Computed values

BaMgLaBiO5 (Imm2, no. 44) / DFT-r2SCAN / volume: 15.2 Å³ per atom
A15 Ti3Ir, antimony-for-titanium substitution (Sb_{Ti}), 1 in 24 / SevenNet-0 (machine-learned potential) / substitution energy: 0.08 eV
Ru5Al6 (C2/m, no. 12), nickel-for-aluminum substitution (Ni_{Al}) (13-fold site), 1 in 18 / DFT-r2SCAN / density of states within about 0.4 eV of the Fermi level: 0.712 states/eV per atom
Li3AlGa2O6 (C2/m, no. 12) / RS-DDH / calculated widest gap near the Fermi level: 7.461 eV / calculated gap between filled and empty levels: 7.461 eV
delafossite ScCuO2 (R-3m, no. 166), (11-20) slab, 4.8 Å film / DFT-HSE06 / surface energy: 1.21 J/m²
RuI3 (P-31m), Co substituting for Ru, 1 in 6 / DFT-r2SCAN / density of states within about 0.4 eV of the Fermi level: 0.685 states/eV per atom / spin polarisation near the Fermi level: -56.73 % / net spin moment of the cell: 4.941 μB / largest spin moment on one atom: 0.654 μB
IrRh2Pt (R-3m, no. 166), (11-20) slab, 8.1 Å film / r2SCAN+SOC / density of states within about 0.2 eV of the Fermi level: 1.442 states/eV per atom
HfZr2Ag (P4/mmm, no. 123) / SCAN+rVV10 / density of states within about 0.4 eV of the Fermi level: 0.825 states/eV per atom
NaBaGaF6 (P312), neutral O interstitial, 27-atom cell, from the pure elements / SevenNet-0 (machine-learned potential) / formation energy: 2.33 eV
Y4InSe3 (I4/mmm, no. 139), (100) slab, 14.5 Å film / DFT-r2SCAN / density of states within about 0.2 eV of the Fermi level: 0.291 states/eV per atom
Hf4CuZn (P4/mcc, no. 124), (101) slab, 5.9 Å film / BEEF-vdW (remark: doubtful: it includes the strain energy of another functional's geometry) / surface energy: 1.84 J/m²
PdWP2 (P6_3/mmc, no. 194), sulfur-for-phosphorus substitution (S_{P}), 1 in 16 / DFT-PBEsol / substitution energy: 0.06 eV